{"formula": "diamond(111), with one H on each top C atom, after adsorbing 4.6 H per nm²", "case": "removal of one surface atom as CH4(g), cell area 0.88 nm²", "xc": "HSE06//r²SCAN+rVV10", "remark": "not checked against measurements; a rebuilt layer, which a real surface needn't reach; an upper bound", "lowest removal energy found among the sites, with any ligands supplied by the surface [eV]": 2.90}
{"formula": "initially clean Si(111)-(2×2) adatom–rest-atom surface after adsorption of 7.8 Cl atoms per nm²", "case": "removal of one surface atom as SiCl2(g), cell area 1.53 nm²", "xc": "rev-vdW-DF2//r²SCAN+rVV10", "remark": "not checked against measurements; a rebuilt layer, which a real surface needn't reach; an upper bound", "lowest removal energy found among the sites, with any ligands supplied by the surface [eV]": 3.10}
{"formula": "Rh(111) slab, initially bare, with O surface coverage of 1.3 atoms per square nanometre", "case": "removal of one surface atom as Rh(g), cell area 0.75 nm²", "xc": "rev-vdW-DF2//r²SCAN+rVV10", "remark": "not checked against measurements; an upper bound; its electronic state is in doubt; r2SCAN+rVV10's magnetism here may be an artefact", "lowest removal energy found among the sites, with any ligands supplied by the surface [eV]": 7.53}
{"formula": "O-covered cubic TaN(100) at a coverage of 10.4 O atoms/nm², starting from the clean surface", "case": "removal of one surface atom as TaO2(g), cell area 0.77 nm²", "xc": "rev-vdW-DF2//r²SCAN+rVV10", "remark": "not checked against measurements; a lower structure may exist; a rebuilt layer, which a real surface needn't reach; an upper bound; r2SCAN+rVV10's magnetism here may be an artefact; the slab may be too thin; the starting surface has a lower form", "lowest removal energy found among the sites, with any ligands supplied by the surface [eV]": 8.62}
{"formula": "GaN(10-10) with each uppermost Ga singly capped by F and each uppermost N by H, at 1.0 adsorbed HF per nm²", "case": "removal of one surface atom as NH3(g), cell area 0.99 nm²", "xc": "r²SCAN+rVV10", "remark": "not checked against measurements; an upper bound", "lowest removal energy found among the sites, with any ligands supplied by the surface [eV]": 2.77}
{"formula": "(010)-oriented α-MoO3 with 7.0 HBr/nm² adsorbed on a previously adsorbate-free surface", "case": "removal of one surface atom as H2O(g), cell area 1.29 nm²", "xc": "rev-vdW-DF2//r²SCAN+rVV10", "remark": "not checked against measurements; a rebuilt layer, which a real surface needn't reach; an upper bound; the slab may be too thin", "lowest removal energy found among the sites, with any ligands supplied by the surface [eV]": 0.82}
{"formula": "Ge(100)-(2×1):Cl (one Cl per dimer atom) with 1.6 O per nm² adsorbed", "case": "removal of one surface atom as GeO(g), cell area 1.28 nm²", "xc": "RPBE//r²SCAN+rVV10", "remark": "not checked against measurements; a rebuilt layer, which a real surface needn't reach; an upper bound", "lowest removal energy found among the sites, with any ligands supplied by the surface [eV]": 2.26}
{"formula": "Br/InP(110) with 16.3 Br atoms nm⁻² adsorbed on the originally clean surface", "case": "removal of one surface atom as PBr3(g), cell area 1.47 nm²", "xc": "RPBE//r²SCAN+rVV10", "remark": "not checked against measurements; a lower structure may exist; a rebuilt layer, which a real surface needn't reach; an upper bound", "lowest removal energy found among the sites, with any ligands supplied by the surface [eV]": -1.90}